loss of one Br atom from adsorbed SiH3Br to the surface, forming SiH3* and Br*, on Si-terminated NbSi2(10-12) by rev-vdW-DF2 (remark: it probably has a faster way to split) => r(Si···Br) of the scissile bond in the transition structure 2.67 Å, imaginary frequency of the transition state (magnitude, rigid slab) 76 cm-1, transition-state net Bader charge of the adsorbate -0.75 e, change in forward activation energy on including zero-point energy -0.02 eV
loss of one Br atom from adsorbed SiBr2Cl to the surface, forming SiBrCl* and Br*, on Si-terminated Mo3Si(110) by rev-vdW-DF2 => r(Si···Br) of the scissile bond in the transition structure 3.11 Å, imaginary frequency of the transition state (magnitude, rigid slab) 75 cm-1, transition-state net Bader charge of the adsorbate -0.57 e, change in forward activation energy on including zero-point energy -0.01 eV
breakup of surface-bound SiBrCH3 into surface-bound SiCH3 and Br fragments on (021)-oriented, Si-terminated C49 TiSi2 (crystal axes chosen so that a < c < b) by rev-vdW-DF2 (remark: the saddle is mainly another motion than the bond's breaking) => r(Si···Br) of the scissile bond in the transition structure 2.36 Å, imaginary frequency of the transition state (magnitude, rigid slab) 11 cm-1, transition-state net Bader charge of the adsorbate -0.20 e, change in forward activation energy on including zero-point energy -0.01 eV
surface reaction SiH2Br_ads → SiH2_ads + Br_ads on tetragonal MoSi2(110) terminated by both Mo and Si atoms by rev-vdW-DF2 => r(Si···Br) of the scissile bond in the transition structure 3.52 Å, imaginary frequency of the transition state (magnitude, rigid slab) 18 cm-1, transition-state net Bader charge of the adsorbate -0.52 e, change in forward activation energy on including zero-point energy -0.03 eV
the reaction SiBr* → Br* + Si* on Mo(110) precovered with 14.3 Si per nm², 1.12 nm² cell by rev-vdW-DF2 (remark: the surface itself rearranges; a lower path, on which other bonds change too, may exist) => r(Si···Br) of the scissile bond in the transition structure 2.78 Å, imaginary frequency of the transition state (magnitude, rigid slab) 60 cm-1, transition-state net Bader charge of the adsorbate -0.50 e, change in forward activation energy on including zero-point energy -0.02 eV